Simulation summary

gas-phase protolysis TaCp(CO)4 + HCl → TaCl(CO)4 + CpH by ωB97X-D3(BJ) => singlet TS entropy relative to isolated reactants (T = 298 K, p = 1 bar) -148.8 J/(mol K), zero-point vibrational energy contribution to the enthalpy of activation from separated reactants along the singlet path 2.0 kJ mol⁻¹
gas-phase ligand exchange TaH3Cp2 + SiH2Cl2 → TaH2Cp2Cl + SiH3Cl by ωB97X-D3(BJ) => singlet TS entropy relative to isolated reactants (T = 298 K, p = 1 bar) -170.1 J/(mol K), zero-point vibrational energy contribution to the enthalpy of activation from separated reactants along the singlet path 9.3 kJ mol⁻¹
protolytic elimination of HCl from Zr(OH)2Cl2 + H2O to form Zr(OH)3Cl in the gas phase by ωB97X-D3(BJ) => singlet TS entropy relative to isolated reactants (T = 298 K, p = 1 bar) -141.6 J/(mol K), zero-point vibrational energy contribution to the enthalpy of activation from separated reactants along the singlet path -6.4 kJ mol⁻¹
the gas-phase protolysis Sc(MeCp)3 + HCOOH → Sc(HCOO)(MeCp)2 + MeCpH, MeCpH: 1-methylcyclopentadiene by ωB97X-D3(BJ) => singlet TS entropy relative to isolated reactants (T = 298 K, p = 1 bar) -184.2 J/(mol K), zero-point vibrational energy contribution to the enthalpy of activation from separated reactants along the singlet path -9.4 kJ mol⁻¹
gas-phase ligand exchange Al(CH3CH(CH3)O)(CH3)2 + GeH4 → AlH(CH3)2 + GeH3OCH(CH3)2 by ωB97X-D3(BJ) => singlet TS entropy relative to isolated reactants (T = 298 K, p = 1 bar) -174.1 J/(mol K), zero-point vibrational energy contribution to the enthalpy of activation from separated reactants along the singlet path 7.6 kJ mol⁻¹
gas-phase addition of H2S to WOCl4 to form W(OH)(SH)Cl4 by ωB97X-D3(BJ) => singlet TS entropy relative to isolated reactants (T = 298 K, p = 1 bar) -148.5 J/(mol K), zero-point vibrational energy contribution to the enthalpy of activation from separated reactants along the singlet path 0.8 kJ mol⁻¹
the gas-phase reaction La(Me-amd)3 + H2O → La(OH)(Me-amd)2 + HMe-amd, Me-amd: N,N'-dimethylacetamidinato by PBE0-D3(BJ) (remark: not checked against measurements; the saddle lies below the separated products; the reactants first form a complex; the barrier from the reactants' complex may be much higher) => ΔS^‡ of the elementary step at 298 K and 1 bar, vs. separated reactants -173 J/(mol K)
gas-phase abstraction by CH3 from Ni(dmap)2, giving Ni(CH3N(CH3)CH2C(CH3)O)(dmap) and CH4, dmap: 1-dimethylamino-2-propoxide by ωB97X-D3(BJ) => molar activation entropy from infinitely separated reactants along the doublet reaction path at 1 bar and 298 K -129.8 J/(mol K), ZPVE term in the enthalpy barrier for the doublet channel with respect to infinitely separated reactants -2.4 kJ mol⁻¹